Computed values

Q: What does r²SCAN, with the LDA for the positron give for YbCu$_{2}$ in Fd$\bar{3}$m, no. 227?
A: The positron lifetime in the perfect crystal is 131 ps.

Task: estimate the G0W0 from r²SCAN (with r²SCAN's spin-orbit coupling added) result for BaLaZr$_{2}$AsO$_{5}$ in P4/nmm, no. 129.
Answer: calculated least direct gap by G0W0 with spin-orbit coupling 2.30 eV and calculated excess of the least direct gap over the band gap by G0W0 with spin-orbit coupling 0.18 eV